Computed values

At the DD-r2SCAN level, vanadium (V, which isn't a vacancy) on Ti's site in anatase TiO2 [I41/amd] (net spin 0 μB at charge +1 and 1 μB at charge 0) (remark: such values missed their lab check) shows an energy released on relaxing charge state +1 from the equilibrium geometry of charge state 0 to its own of 0.92 eV, a Huang–Rhys factor for lattice relaxation after the charge-state change 0 → +1, evaluated in charge state +1 of 18, an effective phonon frequency ħΩ for charge state +1 in the +1/0 configuration coordinate diagram of 44 meV, an energy released on relaxing charge state 0 from the equilibrium geometry of charge state +1 to its own of 1.12 eV, a Huang–Rhys factor for lattice relaxation after the charge-state change +1 → 0, evaluated in charge state 0 of 22 and an effective phonon frequency ħΩ for charge state 0 in the +1/0 configuration coordinate diagram of 44 meV. At the DD-r2SCAN level, a pair made of In incorporated on the Zn sublattice and a Zn monovacancy in ZnO (net spin moment: 2 μB for charge +1, 1 μB for charge 0) (remark: such values missed their lab check) shows an energy released on relaxing charge state +1 from the equilibrium geometry of charge state 0 to its own of 0.80 eV, a Huang–Rhys factor for lattice relaxation after the charge-state change 0 → +1, evaluated in charge state +1 of 26, an effective phonon frequency ħΩ for charge state +1 in the +1/0 configuration coordinate diagram of 26 meV, an energy released on relaxing charge state 0 from the equilibrium geometry of charge state +1 to its own of 0.96 eV, a Huang–Rhys factor for lattice relaxation after the charge-state change +1 → 0, evaluated in charge state 0 of 27 and an effective phonon frequency ħΩ for charge state 0 in the +1/0 configuration coordinate diagram of 32 meV. According to HISS, a pair made of Ge incorporated on the Si sublattice and Na in an interstitial position in low quartz (SiO2) (net spin moment: 1 μB for charge 0, 0 μB for charge -1, metastable defect configuration for charge -1) (remark: one charge is never the lowest (negative U); such values missed their lab check) has an energy released on relaxing charge state 0 from the equilibrium geometry of charge state -1 to its own of 1.98 eV, a Huang–Rhys factor for lattice relaxation after the charge-state change -1 → 0, evaluated in charge state 0 of 45, an effective phonon frequency ħΩ for charge state 0 in the 0/-1 configuration coordinate diagram of 39 meV, an energy released on relaxing charge state -1 from the equilibrium geometry of charge state 0 to its own of 1.98 eV, a Huang–Rhys factor for lattice relaxation after the charge-state change 0 → -1, evaluated in charge state -1 of 51 and an effective phonon frequency ħΩ for charge state -1 in the 0/-1 configuration coordinate diagram of 34 meV. At the HISS level, a pair made of O incorporated on the C sublattice and H in an interstitial position in 4H-SiC [P63mc, no. 186] (cubic-like C lattice site (k), N↑ − N↓ = 0 at charge +1 and 1 at charge 0 (moments in μB), local-minimum but not lowest-energy structure at charge +1) (remark: such values missed their lab check) shows an energy released on relaxing charge state +1 from the equilibrium geometry of charge state 0 to its own of 0.55 eV, a Huang–Rhys factor for lattice relaxation after the charge-state change 0 → +1, evaluated in charge state +1 of 11, an effective phonon frequency ħΩ for charge state +1 in the +1/0 configuration coordinate diagram of 46 meV, an energy released on relaxing charge state 0 from the equilibrium geometry of charge state +1 to its own of 0.49 eV, a Huang–Rhys factor for lattice relaxation after the charge-state change +1 → 0, evaluated in charge state 0 of 9.6 and an effective phonon frequency ħΩ for charge state 0 in the +1/0 configuration coordinate diagram of 45 meV. According to DD-r2SCAN, Zn incorporated on the Y sublattice in C-type Y2O3 (Y site with O coordination number 6 and average bond distance 2.28 Å, supercell moment 1 μB for charge 0, 0 μB for charge -1) (remark: the same atoms are lower as another defect; such values missed their lab check) has an energy released on relaxing charge state 0 from the equilibrium geometry of charge state -1 to its own of 1.21 eV, a Huang–Rhys factor for lattice relaxation after the charge-state change -1 → 0, evaluated in charge state 0 of 33, an effective phonon frequency ħΩ for charge state 0 in the 0/-1 configuration coordinate diagram of 32 meV, an energy released on relaxing charge state -1 from the equilibrium geometry of charge state 0 to its own of 1.34 eV, a Huang–Rhys factor for lattice relaxation after the charge-state change 0 → -1, evaluated in charge state -1 of 35 and an effective phonon frequency ħΩ for charge state -1 in the 0/-1 configuration coordinate diagram of 34 meV. According to DD-r2SCAN, C on Si's site in beta-Si3N4 [P63/m] (net spin 1 μB at charge -3 and 0 μB at charge -4) (remark: one charge is never the lowest (negative U); it has rearranged away from the named sites; the same atoms are lower as another defect; an unsure charge correction; such values missed their lab check) has an energy released on relaxing charge state -3 from the equilibrium geometry of charge state -4 to its own of 2.33 eV, a Huang–Rhys factor for lattice relaxation after the charge-state change -4 → -3, evaluated in charge state -3 of 50, an effective phonon frequency ħΩ for charge state -3 in the -3/-4 configuration coordinate diagram of 44 meV, an energy released on relaxing charge state -4 from the equilibrium geometry of charge state -3 to its own of 1.91 eV, a Huang–Rhys factor for lattice relaxation after the charge-state change -3 → -4, evaluated in charge state -4 of 33 and an effective phonon frequency ħΩ for charge state -4 in the -3/-4 configuration coordinate diagram of 54 meV. At the HSE level, antisite Al on the As sublattice in AlAs (net spin moment: 0 μB for charge +4, 1 μB for charge +3) (remark: one charge is never the lowest (negative U); such values missed their lab check) shows an energy released on relaxing charge state +4 from the equilibrium geometry of charge state +3 to its own of 0.51 eV, a Huang–Rhys factor for lattice relaxation after the charge-state change +3 → +4, evaluated in charge state +4 of 26, an effective phonon frequency ħΩ for charge state +4 in the +4/+3 configuration coordinate diagram of 19 meV, an energy released on relaxing charge state +3 from the equilibrium geometry of charge state +4 to its own of 0.48 eV, a Huang–Rhys factor for lattice relaxation after the charge-state change +4 → +3, evaluated in charge state +3 of 27 and an effective phonon frequency ħΩ for charge state +3 in the +4/+3 configuration coordinate diagram of 17 meV. According to DD-r2SCAN, a pair made of a substitutional Bi dopant and a Si interstitial in Si (net spin moment: 1 μB for charge +2, 0 μB for charge +1, metastable defect configuration for charge +1) (remark: one charge is never the lowest (negative U); it has rearranged away from the named sites; the pair isn't bound at some charges; such values missed their lab check) has an energy released on relaxing charge state +2 from the equilibrium geometry of charge state +1 to its own of 0.29 eV, a Huang–Rhys factor for lattice relaxation after the charge-state change +1 → +2, evaluated in charge state +2 of 16, an effective phonon frequency ħΩ for charge state +2 in the +2/+1 configuration coordinate diagram of 18 meV, an energy released on relaxing charge state +1 from the equilibrium geometry of charge state +2 to its own of 0.20 eV, a Huang–Rhys factor for lattice relaxation after the charge-state change +2 → +1, evaluated in charge state +1 of 14 and an effective phonon frequency ħΩ for charge state +1 in the +2/+1 configuration coordinate diagram of 14 meV. At the HSE level, Ca incorporated on the Sn sublattice in rutile SnO2 [P42/mnm, no. 136] (net spin moment: 2 μB for charge +2, 3 μB for charge +1, metastable defect configuration for charge +2) (remark: may be a broken-symmetry spin state; the spin is unsure; one charge would lose its carrier to a band; from an extrapolated curve; such values missed their lab check) shows an energy released on relaxing charge state +2 from the equilibrium geometry of charge state +1 to its own of 1.05 eV and a Huang–Rhys factor for lattice relaxation after the charge-state change +1 → +2, evaluated in charge state +2 of 33. According to DD-r2SCAN, a pair made of Ca incorporated on the Hf sublattice and H in an interstitial position in monoclinic HfO2 (net spin moment: 1 μB for charge 0, 0 μB for charge -1) (remark: one charge is never the lowest (negative U); from an extrapolated curve; such values missed their lab check) has an energy released on relaxing charge state 0 from the equilibrium geometry of charge state -1 to its own of 1.21 eV and a Huang–Rhys factor for lattice relaxation after the charge-state change -1 → 0, evaluated in charge state 0 of 38. According to DD-r2SCAN, a pair made of P incorporated on the N sublattice and F in an interstitial position in GaN (net spin moment: 0 μB for charge +3, 1 μB for charge +2, metastable defect configuration for charge +3) (remark: it has rearranged away from the named sites; one charge is never the lowest (negative U); such values missed their lab check) has an energy released on relaxing charge state +3 from the equilibrium geometry of charge state +2 to its own of 0.55 eV, a Huang–Rhys factor for lattice relaxation after the charge-state change +2 → +3, evaluated in charge state +3 of 21, an effective phonon frequency ħΩ for charge state +3 in the +3/+2 configuration coordinate diagram of 21 meV, an energy released on relaxing charge state +2 from the equilibrium geometry of charge state +3 to its own of 0.71 eV, a Huang–Rhys factor for lattice relaxation after the charge-state change +3 → +2, evaluated in charge state +2 of 24 and an effective phonon frequency ħΩ for charge state +2 in the +3/+2 configuration coordinate diagram of 25 meV. At the r²SCAN level, Pt on C's site in C [Fd-3m] (net spin 0 μB at charge 0 and 1 μB at charge -1, in a metastable form at charge -1) (remark: the spin is unsure; such values missed their lab check) shows an energy released on relaxing charge state 0 from the equilibrium geometry of charge state -1 to its own of 0.15 eV, a Huang–Rhys factor for lattice relaxation after the charge-state change -1 → 0, evaluated in charge state 0 of 3.9, an effective phonon frequency ħΩ for charge state 0 in the 0/-1 configuration coordinate diagram of 38 meV, an energy released on relaxing charge state -1 from the equilibrium geometry of charge state 0 to its own of 0.13 eV, a Huang–Rhys factor for lattice relaxation after the charge-state change 0 → -1, evaluated in charge state -1 of 3.6 and an effective phonon frequency ħΩ for charge state -1 in the 0/-1 configuration coordinate diagram of 36 meV. At the HISS level, P incorporated on the N sublattice in AlN (net spin moment: 1 μB for charge +1, 0 μB for charge 0) (remark: such values missed their lab check) shows an energy released on relaxing charge state +1 from the equilibrium geometry of charge state 0 to its own of 0.80 eV, a Huang–Rhys factor for lattice relaxation after the charge-state change 0 → +1, evaluated in charge state +1 of 16, an effective phonon frequency ħΩ for charge state +1 in the +1/0 configuration coordinate diagram of 43 meV, an energy released on relaxing charge state 0 from the equilibrium geometry of charge state +1 to its own of 0.97 eV, a Huang–Rhys factor for lattice relaxation after the charge-state change +1 → 0, evaluated in charge state 0 of 16 and an effective phonon frequency ħΩ for charge state 0 in the +1/0 configuration coordinate diagram of 56 meV. According to r²SCAN, a pair made of an As monovacancy and H in an interstitial position in GaAs (total magnetization 0 μB (charge 0) and 1 μB (charge -1), defect in a metastable atomic configuration at charges 0 and -1) (remark: one charge is never the lowest (negative U); from an extrapolated curve; such values missed their lab check) has an energy released on relaxing charge state -1 from the equilibrium geometry of charge state 0 to its own of 0.43 eV and a Huang–Rhys factor for lattice relaxation after the charge-state change 0 → -1, evaluated in charge state -1 of 37. At the r²SCAN level, Sb incorporated on the Si sublattice in sinoite (Si2N2O) (net spin moment: 1 μB for charge -2, 0 μB for charge -3, metastable defect configuration for charge -3) (remark: one charge is never the lowest (negative U); the same atoms are lower as another defect; such values missed their lab check) shows an energy released on relaxing charge state -2 from the equilibrium geometry of charge state -3 to its own of 1.22 eV, a Huang–Rhys factor for lattice relaxation after the charge-state change -3 → -2, evaluated in charge state -2 of 30, an effective phonon frequency ħΩ for charge state -2 in the -2/-3 configuration coordinate diagram of 34 meV, an energy released on relaxing charge state -3 from the equilibrium geometry of charge state -2 to its own of 1.29 eV, a Huang–Rhys factor for lattice relaxation after the charge-state change -2 → -3, evaluated in charge state -3 of 34 and an effective phonon frequency ħΩ for charge state -3 in the -2/-3 configuration coordinate diagram of 33 meV. According to DD-r2SCAN, Os incorporated on the Ti sublattice in tetragonal SrTiO3 [I4/mcm, no. 140] (net spin moment: 2 μB for charge 0, 1 μB for charge -1) (remark: depends on the cell's size; may include a distortion of the host itself; such values missed their lab check) has an energy released on relaxing charge state 0 from the equilibrium geometry of charge state -1 to its own of 0.72 eV, a Huang–Rhys factor for lattice relaxation after the charge-state change -1 → 0, evaluated in charge state 0 of 14, an effective phonon frequency ħΩ for charge state 0 in the 0/-1 configuration coordinate diagram of 40 meV, an energy released on relaxing charge state -1 from the equilibrium geometry of charge state 0 to its own of 0.70 eV, a Huang–Rhys factor for lattice relaxation after the charge-state change 0 → -1, evaluated in charge state -1 of 13 and an effective phonon frequency ħΩ for charge state -1 in the 0/-1 configuration coordinate diagram of 40 meV.